Computed values

We ran DFT-PBEsol on monoclinic Y₂Si₂Se₇ (space group C2/m) and found that its bulk modulus K is 40 GPa.

We ran PET-OMAD-S (machine-learned potential) on rhombohedral Rb₃KIn₄As₄H₄ (space group R3m) and found that its bulk modulus K is 27 GPa.